DFT results

At the OFR2 level, SrPr4Sn15 [P4/mmm] shows a crystal density of 7.58 g/cm3 and a DOS(EF) of 0.56 per eV per atom.

According to r²SCAN, HfRh3Ge2 [P63/mmc, hexagonal] has a {0001} Wulff area fraction of 8.3 %.

According to vdW-DF-cx, the TiTaSe(0 0 1) surface [P4/nmm, tetragonal] has a surface energy per unit area of 0.27 J m⁻².

According to r2SCAN+rVV10, titanium(II) oxide [P-62m, hexagonal] has an elongation of the crystal's equilibrium form of 1, a flatness of the Wulff construction of 1.143, a surface area fraction of the dominant form on the equilibrium crystal shape of 57 %, a Wulff-averaged surface energy of 2.06 J m⁻², an energy of formation for a particle 5 nanometres in size of -2.701 eV atom⁻¹ and a sphericity of the equilibrium crystal shape of 0.93.